Calculated properties

When Sm2Co5Ga2 (R-3m) is calculated with r2SCAN meta-GGA, the mass density is 8.82 g/cc, the signed distance to the hull of all other phases (positive above) is 105 meV per atom and the DOS at the Fermi level is 0.56 per eV per atom. We ran r2SCAN meta-GGA on Y3CuGe3 (C2/m) and found that its mass density is 6.21 g/cc, its signed distance to the hull of all other phases (positive above) is 32 meV per atom, its cohesive energy per atom is 4.84 eV/atom and its DOS at the Fermi level is 0.34 per eV per atom. We ran r2SCAN+U+rVV10 on LiNbO3-type manganese metastannate and found that its calculated bandgap is 1.2 eV. We ran a calculation of effective masses (r2SCAN on HSE06's structure, without spin-orbit coupling) on Mg3HgS4 (P-43m) and found that its electron effective mass for density of states calculations is 0.24 mₑ, its valence-band DOS effective mass is 5.28 mₑ, its ⟨m_h*⟩ is 1.35 mₑ, its minimum energy separation to the next conduction band for states near the CBM is 1.73 eV, its minimum directional electron effective mass is 0.24 mₑ and its effective electron mass m_n* in the direction of largest mass is 0.24 mₑ. We ran r2SCAN meta-GGA on RhEuSr3O6 (R-3c) and found that its enthalpy of formation is -2.6 eV/atom. We ran r2SCAN meta-GGA on ZnIrNb (F-43m) and found that its mass density is 10.73 g/cc, its signed distance to the hull of all other phases (positive above) is 288 meV per atom, its cohesive energy per atom is 5.20 eV/atom and its DOS at the Fermi level is 1.21 per eV per atom. When monoclinic zinc diarsenide is calculated with r2SCAN meta-GGA, the enthalpy of formation is -0.2 eV/atom. In experiments on it, the formation enthalpy is -0.144 eV/atom (single crystal, 298.15 K). We ran the study of a defect (r2SCAN, along one configuration coordinate) on the point defect Nb_Mn in 8-manganese tetraphosphide and found that its defect emission linewidth (FWHM) at T = 300 K is 0.20 eV and its defect electron-phonon coupling strength (Huang-Rhys S) is 2.3. When the point defect Vac_W^{×} in 2H-tungsten diselenide (P63/mmc) (W-rich) is calculated with r2SCAN+rVV10, the E_f is 5.4 eV. We ran r2SCAN meta-GGA on HfPtZn (Pnma) and found that its volume is 17 Å^3/atom. We ran r2SCAN meta-GGA on ZnGaPS (Pmn21) and found that its shear modulus μ is 45 GPa and its Young's modulus (Y) is 115 GPa. We ran the study of adsorption in BEEF-vdW (on RPBE's structures) on Fe6Si2B(11-21) surface (P-62m) and found that its standard deviation of the oxygen adsorption energy over the BEEF-vdW ensemble is 0.23 eV. We ran r2SCAN+rVV10, averaged at 300 K on wurtz-stannite CdCu2SiSe4 and found that its ⟨m_h*⟩ is 0.80 mₑ. When Ga2Ir3Ba (P6/mmm) is calculated with r2SCAN meta-GGA, the K_0 is 155 GPa. We ran r2SCAN meta-GGA on Mn2LaB6 (Immm) and found that its volume is 10 Å^3/atom. We ran HSE06, as a correction to r2SCAN+rVV10 on the (010) surface of Mg2CdS3 (Fdd2) (atoms: as cut) and found that its ionization energy I from DFT-HSE06 is 5.98 eV and its depth of the HSE06 conduction band minimum below the vacuum level is 2.36 eV.